Calculated properties

vdW-DF2 gives a neutral C monovacancy (V_C) (next to 3 Nb and 1 Si) in NbTi₂Si₂C₅ (#156) (30-atom cell) a density of states within about 0.4 eV of the Fermi level of 0.341 states/eV per atom.

HISS gives a neutral native La interstitial (Laᵢ) in LaCuAuGe₂ (#119) (25-atom cell) a density of states within about 0.4 eV of the Fermi level of 0.227 states/eV per atom.

BEEF-vdW gives neutral O at an interstitial site (Oᵢ) in Ru₃IrCu₂Al₆ (#123) (48-atom cell) a density of states within about 0.4 eV of the Fermi level of 0.480 states/eV per atom.

vdW-DF gives Mg₂Pt₃Ga₂ (#166) a density of states within about 0.4 eV of the Fermi level of 0.233 states/eV per atom.

PBEsol predicts that Cu at the Ag position (Cu_Ag) (next to 2 Ag and 10 Au) in Au₁₃Ag₃ (#38) (1 in 6) (remark: doubtful) has a density of states within about 0.4 eV of the Fermi level of 0.274 states/eV per atom.

r2SCAN predicts that a neutral Zn monovacancy (V_Zn) in Ca₆ZnGa (#139) (32-atom cell) has a density of states within about 0.4 eV of the Fermi level of 0.806 states/eV per atom.

PBEsol gives ScAuGa (#157) a density of states within about 0.4 eV of the Fermi level of 0.342 states/eV per atom.

r2SCAN+SOC gives TiTa₅Al₂C₄ (#164) a density of states within about 0.4 eV of the Fermi level of 0.231 states/eV per atom.

WC gives a neutral native Si interstitial (Siᵢ) in SnSi₃ (#156) (48-atom cell) a density of states within about 0.4 eV of the Fermi level of 0.124 states/eV per atom.

LDA gives Re substituting for Fe in L12 Ni3Fe (Pm-3m) (1 in 8) a density of states within about 0.4 eV of the Fermi level of 1.087 states/eV per atom, a spin polarisation near the Fermi level of -48.67 %, a net spin moment of the cell of 33.36 μB and a largest spin moment on one atom of 2.906 μB.

GFN1-xTB (tight binding) gives P at the Ge position (P_Ge) (site 2 of 6) in Ge₆Si₅C (#6) (1 in 12) a density of states within about 0.4 eV of the Fermi level of 0.164 states/eV per atom.

PBEsol predicts that vanadium at the W position in alpha-tungsten diphosphide (16.7% V) has a density of states within about 0.4 eV of the Fermi level of 0.345 states/eV per atom.